Simulation summary

With DFT-LDA, we obtain for YNi3Tl2 in Cmmm a density of states within about 0.4 eV of the Fermi level of 0.930 states/eV per atom.

Calculations on the Ti_Sc defect in YSc2InN in P2/m (1 out of 12) with SevenNet-l3i5 (machine-learned potential) yield a substitution energy of 0.7 eV.

With r²SCAN+rVV10, we obtain for Mo substituting for Ti in 1T-TiSe2 in P-3m1 (1 in 9) a substitution energy of 2.6 eV.

Calculations on CaZnGe (11-20) in P63/mmc (film 4.2 angstroms in thickness) with HSE06 hybrid DFT (remark: doubtful: it includes the strain energy of another functional's geometry) yield a surface energy of 1.0 J/m2.

With BEEF-vdW, we obtain for ordered WVS3.5Se0.5 in Cm a density of states within about 0.4 eV of the Fermi level of 0.267 states/eV per atom, a spin polarisation near the Fermi level of -38.15 % and a largest spin moment on one atom of 0.814 μB.

Calculations on the (110) surface of TiCoNiGa in F-43m (8.2 Å film) with DFT (PBEsol) yield a mean distance to the nearest neighbour of 2.413 Å, a distance between the film's outermost nuclei of 6.350 Å and a shortest distance between two atoms of 2.319 Å.

With r2SCAN meta-GGA, we obtain for the (110) surface of MgZnS2 in I-42d (9.8 Å film) an ionization energy of 6.5 eV.

Calculations on the Ta_Nb defect (8-fold site) in Ti2Nb5Mo in I4/mmm (x_Ta = 4%) with r2SCAN meta-GGA yield a density of states within about 0.4 eV of the Fermi level of 1.387 states/eV per atom.

With DFT (PBEsol), we obtain for TbSeO3Cl in Pnma a net magnetic moment of 1.0 μB/atom.

Calculations on Ta6C5N in Amm2 with r2SCAN meta-GGA yield a formation energy of -0.4 eV/atom.

With LDA+U+SOC, we obtain for NaPrTiO4 in P4/nmm a largest spin moment on one atom of 1.824 μB and a largest orbital moment on one atom, in size of 3.007 μB.

With HSE06 hybrid DFT, we obtain for a (11-20) surface slab of NbPtCu (~9 Å thick, outermost Cu replaced by Mn) a density of states within about 0.2 eV of the Fermi level of 0.588 states/eV per atom, a spin polarisation near the Fermi level of 2.40 % and a largest spin moment on one atom of 4.302 μB.

Calculations on the (110) surface of HfTiNbPd in P4mm (9.2 Å film) with PET-MAD-S 1.6 (machine-learned potential) yield a surface energy of 2.0 J/m2.

Calculations on WMoIrAg (010) in Pmm2 (film 20.2 angstroms in thickness) with DFT (PBEsol) yield a work function of 5.0 eV.

With optB88-vdW, we obtain for the Pb_As defect (site 2 of 3) in Ca2Pt3CuAs4 in C222 (1 out of 12) a density of states within about 0.4 eV of the Fermi level of 0.381 states/eV per atom.

Calculations on the v_Zn^× defect in Ag5ZnIn in P4/mmm (28 atoms/cell) with r2SCAN meta-GGA yield a density of states within about 0.4 eV of the Fermi level of 0.322 states/eV per atom.

Calculations on the v_C^× defect (next to 1 Mo, 2 Nb and 3 Ta) in Ta4NbMo2C7 in Cm (42 atoms/cell) with HSE06 hybrid DFT yield a density of states within about 0.4 eV of the Fermi level of 0.315 states/eV per atom.

With PBEsol+SOC, we obtain for the v_In^× defect (site 4 of 6) in In6AlAs2Sb5 in Cm (42 atoms/cell) (remark: doubtful: the moment doesn't fit the electron count, so bands are partly filled on this k-mesh) a net spin moment of the cell of 0.565 μB, a largest spin moment on one atom of 0.097 μB and a largest orbital moment on one atom, in size of 0.004 μB.

With r2SCAN meta-GGA, we obtain for the In_Sb^× defect (site 1 of 2) in ordered In0.8Ga0.2As0.4Sb0.6 in I-4m2 (pure-element reservoirs, 30-atom supercell) a formation energy of 1.5 eV.

With DFT (PBEsol), we obtain for Rh8Pd (100) in I4/mmm (film 8.0 angstroms in thickness) a surface energy of 2.9 J/m2.

With HSE06 hybrid DFT, we obtain for the v_Sc^× defect (site 3 of 3) in Sc3PTe in P-1 (30 atoms/cell) a density of states within about 0.4 eV of the Fermi level of 0.572 states/eV per atom.

With DFT-LDA, we obtain for YWN3 in Ama2 a calculated band gap of 1.4 eV.

With rev-vdW-DF2, we obtain for Ca2Pd2Ga (100) in C2/c (film 4.8 angstroms in thickness) a work function of 3.1 eV.

With TM, we obtain for KRb2MoSe4 in I-42m a largest spin moment on one atom of 0.769 μB.